DFT results

Formula & Method & Remark & Thermochemical threshold at 0 K [eV] \\
\hline
gas-phase dissociative ionization e⁻ + AlH2(SiMe3) → AlH2⁺ + SiMe3 + 2 e⁻ & CCSD(T)//ωB97X-D3(BJ) & not checked against measurements & 10.05 \\